{"compound": "non-crystalline In-Zn oxide of metal composition In:Zn = 1:2", "system": "O atom (bonded to 1 In and 3 Zn; 2.91 Å from the defect) at an O vacancy holding one H (charge +1; as H on metal; the missing O was bonded to 3 In and 2 Zn; nearest metals Zn at 1.9 Å, In at 2.1 Å, In at 2.5 Å, In at 2.7 Å and Zn at 2.7 Å)", "method": "r2SCAN meta-GGA", "remark": "such values missed their lab check; a learned potential made the glass", "¹⁷O NMR quadrupolar coupling parameter C_Q [MHz]": -1.48, "electric-field-gradient (EFG) asymmetry η": 0.55}
{"compound": "amorphous In-Ga-Zn-O (In:Ga:Zn = 5:1:6)", "system": "O atom (bonded to 2 In and 2 Zn; 3.07 Å from the defect) at an O vacancy holding two H (charge 0; as two H on metals; the missing O was bonded to 4 Zn; nearest metals Zn at 1.9 Å, Zn at 1.9 Å, Zn at 1.9 Å, Zn at 2.2 Å and Ga at 3.5 Å)", "method": "LAK on r²SCAN geometries", "remark": "such values missed their lab check; a learned potential made the glass", "¹⁷O NMR quadrupolar coupling parameter C_Q [MHz]": -1.46}
{"compound": "amorphous In-Ga-Zn oxide (In:Ga:Zn = 1:1:2)", "system": "O atom (bonded to 2 In and 2 Zn; 2.77 Å from the defect) at an O vacancy (charge +2; the missing O was bonded to 2 In, 1 Ga and 1 Zn; nearest metals In at 2.3 Å, Zn at 2.5 Å, Ga at 2.8 Å, In at 2.8 Å and Ga at 3.0 Å)", "method": "HSE06 on r²SCAN geometries", "remark": "such values missed their lab check; a learned potential made the glass", "¹⁷O NMR quadrupolar coupling parameter C_Q [MHz]": 1.86}
{"compound": "amorphous In-Ga-Zn-O (In:Ga:Zn = 2:3:1)", "system": "O atom (bonded to 2 Ga and 1 Zn at 1.79 to 1.95 Å), pristine, quenched model 8", "method": "LAK on r²SCAN geometries", "remark": "such values missed their lab check; a learned potential made the glass", "¹⁷O NMR quadrupolar coupling parameter C_Q [MHz]": 4.53}
{"compound": "non-crystalline In-Ga oxide of metal composition In:Ga = 2:1", "system": "O atom (bonded to 1 In and 2 Ga at 1.89 to 2.12 Å), pristine, quenched model 3", "method": "r²SCAN with semicore states", "remark": "such values missed their lab check; a learned potential made the glass", "¹⁷O NMR quadrupolar coupling parameter C_Q [MHz]": 5.41}
{"compound": "amorphous In-Zn oxide (In:Zn = 1:3)", "system": "O atom (bonded to 2 In and 2 Zn; 3.39 Å from the defect) at an O vacancy with one H 3.7 Å away (charge -1; as H on metal; the missing O was bonded to 4 Zn; the metals nearest to the vacant site are Zn at 1.3 Å, Zn at 1.7 Å, Zn at 1.7 Å, Zn at 2.8 Å and In at 3.3 Å)", "method": "LAK on r²SCAN geometries", "remark": "such values missed their lab check; a learned potential made the glass; it may ionize in a larger cell; metals trap two of the electrons, and in HSE06 such forms are almost never as stable as charge +1; includes a lasting rearrangement of the glass", "¹⁷O NMR quadrupolar coupling parameter C_Q [MHz]": -1.21}
{"compound": "non-crystalline Ga-Zn oxide of metal composition Ga:Zn = 1:1", "system": "O atom (bonded to 3 Ga and 1 Zn; 3.43 Å from the defect) at interstitial H (charge +1; as a hydroxyl; nearest metals Ga at 2.4 Å, Ga at 2.4 Å, Zn at 2.5 Å, Zn at 2.6 Å and Zn at 2.9 Å)", "method": "HSE06 on r²SCAN geometries", "remark": "such values missed their lab check; a learned potential made the glass; the sign means little, as η is near 1", "¹⁷O NMR quadrupolar coupling parameter C_Q [MHz]": 3.24}
{"compound": "amorphous In-Ga oxide (In:Ga = 1:5)", "system": "O atom (bonded to 1 In and 3 Ga; to 3 Ga without the defect; 2.55 Å from the defect) at an O vacancy holding two H (charge +2; as one H on metal and a hydroxyl; the missing O was bonded to 1 In and 2 Ga; nearest metals Ga at 1.8 Å, Ga at 1.9 Å, In at 2.3 Å, Ga at 3.1 Å and Ga at 3.3 Å)", "method": "LAK on r²SCAN geometries", "remark": "such values missed their lab check; a learned potential made the glass", "¹⁷O NMR quadrupolar coupling parameter C_Q [MHz]": 3.34}
{"compound": "amorphous In-Ga-Zn-O (In:Ga:Zn = 3:2:1)", "system": "O atom (bonded to 1 In, 1 Ga and 1 Zn; 3.78 Å from the defect) at an O vacancy (charge 0; the missing O was bonded to 1 In, 1 Ga and 1 Zn; nearest metals Zn at 1.6 Å, Ga at 1.6 Å, In at 2.2 Å, Ga at 3.2 Å and Ga at 3.7 Å)", "method": "HSE06 on r²SCAN geometries", "remark": "such values missed their lab check; a learned potential made the glass", "¹⁷O NMR quadrupolar coupling parameter C_Q [MHz]": 5.02}
{"compound": "non-crystalline In-Ga oxide of metal composition In:Ga = 3:1", "system": "O atom (bonded to 1 In and 2 Ga at 1.84 to 2.15 Å), pristine, quenched model 6", "method": "LAK on r²SCAN geometries", "remark": "such values missed their lab check; a learned potential made the glass", "¹⁷O NMR quadrupolar coupling parameter C_Q [MHz]": 3.99}
{"compound": "amorphous In-Ga-Zn-O (In:Ga:Zn = 2:1:3)", "system": "O atom (bonded to 1 In, 1 Ga and 2 Zn at 1.89 to 2.31 Å), pristine, quenched model 7", "method": "LAK on r²SCAN geometries", "remark": "such values missed their lab check; a learned potential made the glass", "¹⁷O NMR quadrupolar coupling parameter C_Q [MHz]": -2.01}
{"compound": "non-crystalline Ga-Zn oxide of metal composition Ga:Zn = 5:1", "system": "O atom (bonded to 2 Ga and 1 Zn at 1.82 to 1.92 Å), pristine, quenched model 4", "method": "r²SCAN with semicore states", "remark": "such values missed their lab check; a learned potential made the glass", "¹⁷O NMR quadrupolar coupling parameter C_Q [MHz]": 4.03}